First-principles data

[r2SCAN] rhombohedral Ca3Ga2As2S2 in No. 166: ρ_calc = 3.80 g/cm^3, formation energy ΔE_cp relative to the most competing phases = 1 meV atom⁻¹, crystal binding energy relative to isolated atoms = 4.14 eV/atom
[r2SCAN] tetragonal MnCo10Ga4Al5 in No. 87: ρ_calc = 7.64 g/cm^3, formation energy ΔE_cp relative to the most competing phases = 14 meV atom⁻¹, crystal binding energy relative to isolated atoms = 4.35 eV/atom, electronic density of states at the Fermi level N(E_F) = 0.28 per eV per atom
[r2SCAN+rVV10] MgIn2SnN4 in Pmn21: ρ_calc = 6.08 g/cm^3, formation energy ΔE_cp relative to the most competing phases = 2 meV atom⁻¹, crystal binding energy relative to isolated atoms = 4.06 eV/atom
[r2SCAN+rVV10] VS in Pmmn: ρ_calc = 4.39 g/cm^3, formation energy ΔE_cp relative to the most competing phases = 112 meV atom⁻¹, crystal binding energy relative to isolated atoms = 5.23 eV/atom; vs experiment: VS (phase not stated): density 4.89 g/cm³ (specific gravity)
[r2SCAN] rhombohedral Nb2Fe3Al3 in No. 166: ρ_calc = 6.29 g/cm^3, formation energy ΔE_cp relative to the most competing phases = 35 meV atom⁻¹, crystal binding energy relative to isolated atoms = 4.98 eV/atom, electronic density of states at the Fermi level N(E_F) = 0.64 per eV per atom
[r2SCAN+rVV10] tetragonal NaRhSi in No. 129: ρ_calc = 4.59 g/cm^3, crystal binding energy relative to isolated atoms = 4.50 eV/atom, electronic density of states at the Fermi level N(E_F) = 0.177 per eV per atom
[r2SCAN+D4] monoclinic LiHTeO4 in No. 7: ρ_calc = 4.44 g/cm^3, formation energy ΔE_cp relative to the most competing phases = 35 meV atom⁻¹
[r2SCAN+rVV10] rhombohedral CaPbS2 in No. 166: ρ_calc = 5.24 g/cm^3, formation energy ΔE_cp relative to the most competing phases = 23 meV atom⁻¹, crystal binding energy relative to isolated atoms = 4.42 eV/atom
[r2SCAN] hexagonal Ta4SiC3 in No. 194: ρ_calc = 13.20 g/cm^3, formation energy ΔE_cp relative to the most competing phases = 50 meV atom⁻¹, crystal binding energy relative to isolated atoms = 8.03 eV/atom, electronic density of states at the Fermi level N(E_F) = 0.44 per eV per atom
[r2SCAN+rVV10] rhombohedral Ba5In2Ga2Sn4Br2 in No. 166: ρ_calc = 5.55 g/cm^3, formation energy ΔE_cp relative to the most competing phases = 42 meV atom⁻¹, crystal binding energy relative to isolated atoms = 3.65 eV/atom, electronic density of states at the Fermi level N(E_F) = 0.10 per eV per atom
[r2SCAN] tetragonal HfNi4As2 in No. 136: ρ_calc = 10.26 g/cm^3, formation energy ΔE_cp relative to the most competing phases = 12 meV atom⁻¹, crystal binding energy relative to isolated atoms = 4.89 eV/atom, electronic density of states at the Fermi level N(E_F) = 0.84 per eV per atom
[r2SCAN] orthorhombic Ge11Ir5O32 in No. 25: ρ_calc = 8.03 g/cm^3, formation energy ΔE_cp relative to the most competing phases = 49 meV atom⁻¹, crystal binding energy relative to isolated atoms = 5.02 eV/atom, electronic density of states at the Fermi level N(E_F) = 0.14 per eV per atom
[r2SCAN] Ni6GeSi2 in P-62m: ρ_calc = 8.04 g/cm^3, formation energy ΔE_cp relative to the most competing phases = 28 meV atom⁻¹, crystal binding energy relative to isolated atoms = 4.99 eV/atom, electronic density of states at the Fermi level N(E_F) = 0.32 per eV per atom
[PBEsol] hexagonal Er15Lu48Si in No. 187: ρ_calc = 10.32 g/cm^3, formation energy ΔE_cp relative to the most competing phases = 20 meV atom⁻¹, electronic density of states at the Fermi level N(E_F) = 1.52 per eV per atom
[r2SCAN] W10Ge10Si9 in C2/m, no spin: ρ_calc = 10.72 g/cm^3, crystal binding energy relative to isolated atoms = 5.61 eV/atom, electronic density of states at the Fermi level N(E_F) = 0.136 per eV per atom
[r2SCAN] LiSi8As3 in P21/m: ρ_calc = 2.89 g/cm^3, formation energy ΔE_cp relative to the most competing phases = 23 meV atom⁻¹, crystal binding energy relative to isolated atoms = 4.09 eV/atom
[r2SCAN] tetragonal LaVO4 in No. 88: ρ_calc = 5.22 g/cm^3, formation energy ΔE_cp relative to the most competing phases = 18 meV atom⁻¹, crystal binding energy relative to isolated atoms = 6.60 eV/atom
[r2SCAN] monoclinic PrTaO4 in No. 14: ρ_calc = 7.94 g/cm^3, formation energy ΔE_cp relative to the most competing phases = 14 meV atom⁻¹
[r2SCAN] trigonal CaAgZnAs2 in No. 156: ρ_calc = 5.58 g/cm^3, formation energy ΔE_cp relative to the most competing phases = 102 meV atom⁻¹, crystal binding energy relative to isolated atoms = 3.01 eV/atom, electronic density of states at the Fermi level N(E_F) = 0.36 per eV per atom
[r2SCAN] SrNiSi in P213: ρ_calc = 4.67 g/cm^3, formation energy ΔE_cp relative to the most competing phases = -15 meV atom⁻¹, crystal binding energy relative to isolated atoms = 4.25 eV/atom, electronic density of states at the Fermi level N(E_F) = 0.20 per eV per atom
[HSEsol] triclinic Mg6Cd6Sn12P23I in No. 1: ρ_calc = 4.25 g/cm^3
[r2SCANh] tetragonal Mg15Hf16RuN32 in No. 115: ρ_calc = 8.86 g/cm^3
[r2SCAN+rVV10] Mg2SnSiP4 in Pc: ρ_calc = 2.91 g/cm^3, formation energy ΔE_cp relative to the most competing phases = 3 meV atom⁻¹, crystal binding energy relative to isolated atoms = 3.72 eV/atom
[r2SCAN] Hf3Si4AsTe in Pmmn: ρ_calc = 8.29 g/cm^3, formation energy ΔE_cp relative to the most competing phases = 113 meV atom⁻¹, crystal binding energy relative to isolated atoms = 5.36 eV/atom, electronic density of states at the Fermi level N(E_F) = 0.37 per eV per atom
[r2SCAN+rVV10] trigonal Bi3TeS2 in No. 164: ρ_calc = 7.54 g/cm^3, formation energy ΔE_cp relative to the most competing phases = 36 meV atom⁻¹, crystal binding energy relative to isolated atoms = 3.01 eV/atom, electronic density of states at the Fermi level N(E_F) = 0.04 per eV per atom
[r2SCAN+rVV10] orthorhombic BiV3O9 in No. 20: ρ_calc = 4.33 g/cm^3, formation energy ΔE_cp relative to the most competing phases = 69 meV atom⁻¹, crystal binding energy relative to isolated atoms = 5.59 eV/atom
[r2SCAN] trigonal Hf11N12 in No. 164: ρ_calc = 13.10 g/cm^3, formation energy ΔE_cp relative to the most competing phases = 88 meV atom⁻¹, crystal binding energy relative to isolated atoms = 7.36 eV/atom, electronic density of states at the Fermi level N(E_F) = 0.23 per eV per atom
[r2SCAN+rVV10] rhombohedral In2Se3 in No. 167: ρ_calc = 6.06 g/cm^3, formation energy ΔE_cp relative to the most competing phases = 23 meV atom⁻¹, crystal binding energy relative to isolated atoms = 3.32 eV/atom, electronic density of states at the Fermi level N(E_F) = 0.01 per eV per atom; vs experiment: In2Se3 (orthorhombic): density 5.67 g/cm³; In2Se3 (phase not stated): cohesive energy 3.05 eV per atom (heats of formation)
[r2SCAN] trigonal Rb4In2SnTa2O12 in No. 164: ρ_calc = 6.98 g/cm^3, formation energy ΔE_cp relative to the most competing phases = 53 meV atom⁻¹
[r2SCAN+rVV10] rhombohedral Sb4Te3 in No. 166: ρ_calc = 6.41 g/cm^3, formation energy ΔE_cp relative to the most competing phases = 6 meV atom⁻¹, crystal binding energy relative to isolated atoms = 2.76 eV/atom, electronic density of states at the Fermi level N(E_F) = 0.03 per eV per atom
[r2SCAN] orthorhombic HgSc2HfS6 in No. 74: ρ_calc = 4.78 g/cm^3, formation energy ΔE_cp relative to the most competing phases = 16 meV atom⁻¹, crystal binding energy relative to isolated atoms = 4.94 eV/atom
[r2SCAN+rVV10] monoclinic RbLaGeSeS3 in No. 4: ρ_calc = 3.99 g/cm^3, formation energy ΔE_cp relative to the most competing phases = -8 meV atom⁻¹, crystal binding energy relative to isolated atoms = 4.50 eV/atom